When the gas-phase dissociation PO2Br⁺ → PO2 + Br⁺ is calculated with ωB97M-V//ωB97X-D3(BJ) (remark: not checked against measurements), the dissociation energy at 0 K is 2.70 eV. When the splitting of the PH adsorbate into hydrogen and phosphorus adatoms on the silicon-terminated (011) face of IrSi (unit-cell edges b < a < c) is calculated with harmonic transition-state theory on rev-vdW-DF2 (remark: this method missed its lab check on barriers), the log10 of the forward rate coefficient in s⁻¹ at 200 °C is 10.0, the log10 of the forward rate coefficient in s⁻¹ at 300 °C is 10.5, the log10 of the forward rate coefficient in s⁻¹ at 400 °C is 10.9 and the log₁₀(k_−1/s⁻¹), reverse step, per site with θ = 1 for each reacting adsorbate, T = 300 °C is 10.9. We ran rev-vdW-DF2 on the band of the Ga-N stretch of NH2 bonded to Ga (mixed with the antisymmetric Ga-N stretch of NH bonded to three Ga; skeletal bend at NH bonded to three Ga; 6 modes per cell) on GaN(10-10) fully covered with Ga–NH₂ and N–H groups (one adsorbate per top-layer Ga or N) (supercell cross-section 1.0 nm²) and found that its avg. bond length (stretching bonds) is 1.904 angstrom. When gaseous SiF3(NHtBu) (name: (tert-butylamino)trifluorosilane) is calculated with r²SCAN-D4//ωB97X-D3(BJ) (remark: not checked against measurements; the ion is at best metastable; a dipole-bound anion wouldn't show in this basis), the adiabatic electron affinity (AEA) is -0.66 eV. When the reaction [C2H3O2]* + RuCpEt(CO)2 → [C2H3O2]Ru(C5H5)Et(CO)* + CO (RuCpEt(CO)2 = dicarbonyl(cyclopentadienyl)(ethyl)ruthenium) at a full inhibitor layer of acetic acid (bound by AcOH → C2H3O2* + ½ H2; 7.6 per nm²), less one molecule per cell, on bare Ru(0001) slab (simulation cell cross-section 1.57 nm²) is calculated with r²SCAN+rVV10 (remark: not checked against measurements; from a constrained structure, not a true saddle), the ETS − E(separated reactants) is 2.43 eV and the Ea from the adsorbed state is 2.95 eV. We ran B2GP-PLYP-D3(BJ)//ωB97X-D3(BJ) on the gas-phase dissociative electron attachment e⁻ + Zn(MeCp)2 → Zn(MeCp) + MeCp⁻ (remark: not checked against measurements) and found that its thermochemical threshold Eth(0 K) is 0.91 eV. We ran ωB97M-V//ωB97X-D3(BJ) on the gas-phase dissociation C2F3I⁻ → CFI + CF2⁻ (parent molecule: trifluoroiodoethylene) (remark: not checked against measurements) and found that its dissociation energy at 0 K is 4.51 eV. When Be on W's site in amorphous WN (mean over sites) is calculated with r²SCAN (remark: a learned potential made the glass), the magnetic moment of Be is 0.0 μB and the minimum interatomic distance to Be is 1.61 angstrom. We ran HSE06 on r²SCAN+rVV10 geometries on Ba-substituted polar orthorhombic Hf₀.₅Zr₀.₅O₂ with Ba on 3.12% of cation sites and 1.56% of the O sites vacant to compensate it ((001) film, -1% biaxial strain, one Zr₁₆Hf₁₅BaO₆₃ SQS) (remark: not checked against measurements) and found that its calculated energy band gap (counting any defect levels) is 5.46 eV. We ran LAK ΔSCF on r²SCAN geometries on a Hf atom (bonded to 5 O at 2.02 to 2.19 Å and 2 Pt at 2.63 to 3.39 Å; 2.3 Å into the amorphous HfO2 from the electrode's outer plane) in a stack of amorphous HfO2 between Pt(111) electrodes (remark: atoms' shifts narrowly missed their lab check; one small model of the interface; the stack has a lower, rebuilt form; the shift's zero is unsure by a few tenths of an eV; the frozen core made Hf's shifts 21% too large in test molecules) and found that its Hf 4f binding energy shift relative to the average in amorphous HfO₂ at 3 to 5.5 Å from the metal is -0.58 eV. When MoCl5 adsorbed on a full inhibitor layer of ethanol (bound by EtOH → C2H5O* + ½ H2; 6.7 per nm²), less one molecule per cell, on bare W(110) slab (simulation cell cross-section 1.48 nm²) is calculated with transition-state theory on rev-vdW-DF2//r²SCAN+rVV10 (remark: not checked against measurements; each molecule is taken to wait as the bound ion; it binds more strongly between the inhibitors; the adsorbed precursor is ionized, so this holds only at about one per cell; the reference layer relaxed to a lower form; with estimated vibrations), the Arrhenius Ea for molecular desorption at 400 °C is 1.62 eV, the common logarithm of k_des in s⁻¹ for the molecularly adsorbed species leaving intact at 250 °C is 1.2, the common logarithm of k_des in s⁻¹ for the molecularly adsorbed species leaving intact at 400 °C is 4.7 and the common logarithm of k_des in s⁻¹ for the molecularly adsorbed species leaving intact at 550 °C is 6.9. We ran r²SCAN on an In atom (neighbours O at 2.07, 2.15, 2.19, 2.20, 2.32 and 2.45 Å; nearest metal Ga at 3.00 Å; 4.17 Å from the defect) at an O vacancy (charge +1; the missing O was bonded to 1 In and 3 Ga; nearest metals Ga at 2.1 Å, In at 2.1 Å, Ga at 2.2 Å, Ga at 2.4 Å and Ga at 3.2 Å) in amorphous In-Ga oxide (In:Ga = 1:2) (remark: not checked against measurements; a learned potential made the glass; it may ionize in a larger cell; this method's Ga and In couplings were 30 to 70% too small in two measured radicals; the isotropic part lacks core polarization; this form is never the stable one in HSE06) and found that its isotropic hyperfine constant A_iso of ¹¹⁵In is 94.3 MHz, its weakest principal hyperfine coupling to the indium-115 nucleus is 92.5 MHz, its ¹¹⁵In hyperfine coupling tensor principal component (intermediate in magnitude) is 92.8 MHz and its strongest principal hyperfine coupling to the indium-115 nucleus is 97.6 MHz. We ran r²SCAN ΔSCF on r²SCAN+rVV10 geometries on a Hf atom (in C6H18HfN3; bonded to 3 N, and to 2 Mo of the surface) of the adsorbed product of the step Hf(NMe2)4 → Hf(NMe2)3* + NMe2* on Mo(110) (clean surface) (coverage 0.89 × 10¹⁴ cm⁻²) (remark: not checked against measurements; the product may have lower forms; less sure for a transition metal in a compound) and found that its core-level Hf 4f7/2 binding-energy shift (relative to Hf bonded to 4 N in gaseous Hf(NMe2)4, after adding the adsorbate-free surface's work function) is -0.64 eV, its initial-state part of the Hf 4f7/2 shift (relative to Hf bonded to 4 N in gaseous Hf(NMe2)4, after adding the adsorbate-free surface's work function) is 1.98 eV and its final-state (screening) part of the Hf 4f7/2 shift (relative to Hf bonded to 4 N in gaseous Hf(NMe2)4, after adding the adsorbate-free surface's work function) is -2.62 eV. We ran rev-vdW-DF2 on the reaction Rh(CH2CHCH2)2* → Rh(CH2CHCH2)* + CH2CHCH2* on Rh(111) and found that its length of the breaking Rh-C bond in the transition state is 2.79 angstrom, its magnitude of the imaginary vibrational wavenumber at the saddle point, slab kept rigid is 67 cm^-1, its Bader charge on the adsorbate in the transition state (net) is -0.02 e and its zero-point energy correction to the forward activation energy is 0.00 eV. When Al on Si's site next to interstitial Na in diamond cubic Si [Fd-3m] (charge 0, atom: Si with 3 Si at 2.34 to 2.41 Å, 1 Al at 2.50 Å and 1 Na at 2.77 Å, 2.5 Å from the defect) is calculated with r²SCAN ΔSCF (remark: such values missed their lab check; one k-point can split like atoms by about 0.3 eV; the frozen core may make Si's shifts 10 to 20% too large), the Si 2p core-level binding energy shift from the defect-free crystal is -0.42 eV, the initial-state contribution to the Si 2p core-level shift relative to the perfect crystal is -0.41 eV and the final-state relaxation contribution to the Si 2p BE shift from the perfect-lattice value is -0.01 eV. We ran ωB97M-V/SMD//B3LYP-D4 on the aqueous cleavage of the Ti-O bond of Ti(OH)3-OSi(OH)3 (a cluster model of a silicate of Ti) by H2O2 (keeping its O-O bond) (3 further explicit waters, etchant at 1 mol/L, a path on which the metal first binds the new group) (remark: this method missed its lab check; a lower path may exist; the metal has fewer neighbors than in many solids, so may react far more easily than its film; the metal may hold too few waters; ωB97M-V's barriers on metals are below measured ones; forms with a further bridge, which can be much lower, were left out) and found that its ΔE‡_elec(gas) contribution to ΔG‡ (25 °C) is -89.2 kJ mol⁻¹, its implicit-solvent correction to the activation free energy at 25 °C is 59.7 kJ mol⁻¹, its zero-point correction to the Gibbs free energy barrier at 25 °C is 11.8 kJ mol⁻¹, its thermal enthalpy term ΔH‡_therm of the Gibbs energy of activation at 25 °C is -6.3 kJ mol⁻¹ and its entropic contribution (−TΔS‡) to the Gibbs free energy of activation at 25 °C is 68.3 kJ mol⁻¹. When C₂H₅* on Al/Ir-terminated IrAl(110) is calculated with optB88-vdW//rev-vdW-DF2 (remark: the same calculation in rev-vdW-DF2 missed its lab check), the E_f (vs. CH₄(g), H₂(g)) is 1.02 eV. When gaseous CClI (name: chloroiodomethylene) is calculated with ωB97X-D3(BJ), the E_ZPE is 0.101 eV. We ran ωB97X-D3(BJ) on gaseous AsO(OH) (name: hydroxooxoarsenic) and found that its shortest As–O bond length (central atom to ligand) is 1.608 angstrom, its largest As–O separation between centre and ligand is 1.763 angstrom and its oxygen–arsenic–oxygen angle is 105 °. When the etch step (*O)2SnF2 + HCl(g) → (*O)SnClF2 + *OH (HCl breaking the Sn-O back bond; once the site has reacted with 1 HF; Sn in place of the reacting Si atom; the site also has a dative bond to *OH) on α-cristobalite SiO2(101) with 4.9 single silanols per nm² (1.63 nm² cell) is calculated with r²SCAN+rVV10 (remark: not checked against measurements; a lower adsorbed state, with the proton already passed, may exist), the E_ads of the reactant (negative if bound) is -0.64 eV. We ran r²SCAN+rVV10 on the band of the Si-H stretch of SiH bonded to Ge and two Si (one mode per cell) at the reacting site after the step SiH4(g) → SiH3* + H* (at the two atoms of one dimer (bare Si and bare Si)) on clean Si0.75Ge0.25(001)-2×1 (supercell cross-section 2.4 nm²) (remark: the product may have lower forms) and found that its avg. bond length (stretching bonds) is 1.493 angstrom and its longitudinal Cartesian force constant between the bonded atoms is 16.1 eV/Å². We ran r²SCAN+rVV10 on a T-phase (P42/nmc) ZrO₂ (101) film with 2 layers of metal ions and vacuum on both sides (indices referred to a 3.6 × 3.6 × 5.2 Å cell, in-plane lattice parameters optimized, as-cut areas used, clean surfaces) (remark: not checked against measurements; the film left that phase as it relaxed, and what it became depends on the search) and found that its ⟨dM–O⟩ for surface μ_3-O is 2.16 angstrom, its average Bader charge of 3-fold coordinated surface O is -1.34 e, its ⟨dM–O⟩ for surface μ_4-O is 2.16 angstrom and its average Bader charge of 4-fold coordinated surface O is -1.34 e. When an O atom (neighbours In at 2.06 Å (which has 5 O), In at 2.08 Å (4 O), In at 2.09 Å (5 O)) in amorphous In-Zn mixed oxide with a molar In-to-Zn ratio of 1:2 (defect-free, melt-quenched sample 2) is calculated with r²SCAN ΔSCF (remark: not checked against measurements; a learned potential made the glass), the O 1s core-level binding energy shift relative to the O average in the defect-free film is 0.18 eV. We ran RPBE//rev-vdW-DF2 on the reaction CH3C(CH3)N* → CH3C(CH2)N* + H* on Si-terminated TaSi2(10-12) (remark: not checked against measurements; the surface itself rearranges) and found that its reaction energy at infinite separation of the adsorbed species is 0.51 eV.